Crystal  Symmetry  System  Method  Work function φ [eV]
tetragonal Mo4NiC2(001) surface  I4/mmm  spin-unpolarized  r2SCAN  3.99
cubic TiFeSb(210) surface  F-43m  -  r2SCAN  3.90
W2Co  P42/mnm  (100) surface  r2SCAN  4.73
tetragonal NiPd3Be4(110) surface  P4/mmm  spin-unpolarized  r2SCAN  5.06